Computed values

r2SCAN run on HfTiCrMn3 (R3m) finished: net spin moment = 0.5 Bohr magnetons per atom